DFT results

Calculations on silver zinc gallium oxide (AgZn2GaO4) (I-42m) with DFT-r2SCAN yield a density of 6.12 g/cm³, a signed distance to the hull of all other phases (positive above) of 81 meV per atom and a cohesive energy per atom of 3.92 eV/atom.
Calculations on niobium vanadium silicide (NbV2Si) (P4_2/mmc) with DFT-r2SCAN yield a density of 6.53 g/cm³, a signed distance to the hull of all other phases (positive above) of 146 meV per atom, a cohesive energy per atom of 5.51 eV/atom and a density of states at the Fermi level of 1.04 per eV per atom.
Calculations on indium iridium sulfide (In3Ir5S12) (C2/c) with r²SCAN+rVV10 yield a density of 6.97 g/cm³, a signed distance to the hull of all other phases (positive above) of 41 meV per atom and a cohesive energy per atom of 4.69 eV/atom.
Calculations on nickel beryllium silicide (Ni2Be3Si) (P-3m1) with DFT-r2SCAN yield a density of 5.16 g/cm³, a cohesive energy per atom of 4.57 eV/atom and a density of states at the Fermi level of 0.235 per eV per atom.
With r²SCAN+rVV10, we obtain for TiO(SeO3) (Pc) a density of 4.10 g/cm³, a signed distance to the hull of all other phases (positive above) of 74 meV per atom and a cohesive energy per atom of 5.20 eV/atom.
With r²SCAN+U, we obtain for TlBiCu4W2O12 (P212121) a density of 7.38 g/cm³ and a signed distance to the hull of all other phases (positive above) of 81 meV per atom.
Calculations on Cu3Ge (copper germanide) (I4/mmm) with DFT-r2SCAN yield a density of 8.84 g/cm³, a signed distance to the hull of all other phases (positive above) of 40 meV per atom, a cohesive energy per atom of 3.85 eV/atom and a density of states at the Fermi level of 0.26 per eV per atom.
Calculations on intermetallic Cu5Sn (F-43m) with DFT-r2SCAN yield a density of 9.04 g/cm³, a signed distance to the hull of all other phases (positive above) of 89 meV per atom, a cohesive energy per atom of 3.70 eV/atom and a density of states at the Fermi level of 0.41 per eV per atom.
With r²SCAN+U, we obtain for chromium titanium oxide (CrTiO3) (Cc) a density of 4.80 g/cm³.
With DFT-r2SCAN, we obtain for copper phosphide (CuP3) (Im-3) a density of 3.95 g/cm³, a cohesive energy per atom of 3.54 eV/atom and a density of states at the Fermi level of 0.26 per eV per atom.
Calculations on GeS (C2/m) with r²SCAN+D4 yield a density of 3.64 g/cm³ and a signed distance to the hull of all other phases (positive above) of 32 meV per atom. In the lab, GeS (amorphous) shows a density of 3.31 g/cm³.
With DFT-r2SCAN, we obtain for Y5Mg4In17Sn4N30 (P3) a density of 6.15 g/cm³, a signed distance to the hull of all other phases (positive above) of 49 meV per atom and a cohesive energy per atom of 4.22 eV/atom.
Calculations on Ba3LaZr2Ti2N8 (Pm) with r²SCAN+rVV10 yield a density of 5.98 g/cm³, a signed distance to the hull of all other phases (positive above) of 30 meV per atom, a cohesive energy per atom of 6.07 eV/atom and a density of states at the Fermi level of 0.20 per eV per atom.
With DFT-r2SCAN, we obtain for Rh2WO6 (P-31m) a density of 8.60 g/cm³, a signed distance to the hull of all other phases (positive above) of 55 meV per atom and a cohesive energy per atom of 5.46 eV/atom.
With DFT-PBEsol, we obtain for L12 Ni3Sn (Pm-3m) a density of 9.85 g/cm³, a signed distance to the hull of all other phases (positive above) of -27 meV per atom and a density of states at the Fermi level of 0.52 per eV per atom.
Calculations on nickel manganese nitride (NiMn3N4) (I4/mmm) with DFT-r2SCAN yield a density of 6.47 g/cm³, a cohesive energy per atom of 4.56 eV/atom and a density of states at the Fermi level of 0.215 per eV per atom.
With DFT-r2SCAN, we obtain for CoIrSb5As (C2/m) a density of 8.34 g/cm³, a signed distance to the hull of all other phases (positive above) of 38 meV per atom and a cohesive energy per atom of 3.69 eV/atom.
Calculations on half-Heusler HfCoAs with DFT-r2SCAN yield a density of 10.81 g/cm³, a signed distance to the hull of all other phases (positive above) of -50 meV per atom and a cohesive energy per atom of 5.47 eV/atom.
Calculations on K3Na2AlGe2S8 (P1) with DFT-r2SCAN yield a density of 2.29 g/cm³, a signed distance to the hull of all other phases (positive above) of 47 meV per atom and a cohesive energy per atom of 3.61 eV/atom.
With DFT-r2SCAN, we obtain for W2Be2C3 (P63/mmc) a density of 11.46 g/cm³, a signed distance to the hull of all other phases (positive above) of 11 meV per atom, a cohesive energy per atom of 6.84 eV/atom and a density of states at the Fermi level of 0.07 per eV per atom.
Calculations on BaRe2O8 (barium perrhenate) (Fddd) with DFT-r2SCAN yield a density of 5.89 g/cm³, a signed distance to the hull of all other phases (positive above) of -193 meV per atom and a cohesive energy per atom of 5.83 eV/atom. In the lab, BaRe2O8 (phase not stated) shows a density of 5.91 g/cm³.
With r²SCAN+U, we obtain for manganese vanadium oxide (MnVO4) (P-1) a density of 4.63 g/cm³ and a signed distance to the hull of all other phases (positive above) of 21 meV per atom.
With DFT-r2SCAN, we obtain for Sr2Y3N3H4 (I4/mmm) a density of 4.75 g/cm³, a signed distance to the hull of all other phases (positive above) of 93 meV per atom and a cohesive energy per atom of 4.52 eV/atom.
Calculations on LaCuO3 (C2/c) with r²SCAN+U yield a density of 5.96 g/cm³ and a signed distance to the hull of all other phases (positive above) of 37 meV per atom.
Calculations on yttrium scandium titanium boride (YScTi2B8) (P6/mmm) with DFT-r2SCAN yield a density of 4.51 g/cm³, a signed distance to the hull of all other phases (positive above) of 18 meV per atom, a cohesive energy per atom of 6.49 eV/atom and a density of states at the Fermi level of 0.23 per eV per atom.
Calculations on intermetallic MnOs3Al2 (P-3m1) with DFT-r2SCAN yield a density of 14.10 g/cm³, a signed distance to the hull of all other phases (positive above) of 5 meV per atom, a cohesive energy per atom of 6.17 eV/atom and a density of states at the Fermi level of 0.45 per eV per atom.
With DFT-r2SCAN, we obtain for Mg2VN3 (C2/m) a density of 4.17 g/cm³ and a cohesive energy per atom of 4.79 eV/atom.
With r²SCAN+rVV10, we obtain for intermetallic AcInGa (P6_3mc) a density of 7.92 g/cm³, a signed distance to the hull of all other phases (positive above) of 26 meV per atom, a cohesive energy per atom of 3.84 eV/atom and a density of states at the Fermi level of 0.50 per eV per atom.
With DFT-r2SCAN, we obtain for GeSi4Se6 (F-43m) a density of 3.61 g/cm³, a signed distance to the hull of all other phases (positive above) of 46 meV per atom and a cohesive energy per atom of 3.81 eV/atom.
With DFT-r2SCAN, we obtain for KCuHgSiTe4 (P3_1) a density of 5.46 g/cm³, a signed distance to the hull of all other phases (positive above) of 28 meV per atom and a cohesive energy per atom of 2.75 eV/atom.
With DFT-r2SCAN, we obtain for yttrium zirconium niobium boride (Y2ZrNb2B10) (P6mm) a density of 5.99 g/cm³, a signed distance to the hull of all other phases (positive above) of 10 meV per atom, a cohesive energy per atom of 6.75 eV/atom and a density of states at the Fermi level of 0.14 per eV per atom.
Calculations on scandium aluminum carbide (ScAl2C2) (P-3m1) with DFT-PBEsol yield a density of 3.56 g/cm³, a signed distance to the hull of all other phases (positive above) of 56 meV per atom and a density of states at the Fermi level of 0.21 per eV per atom.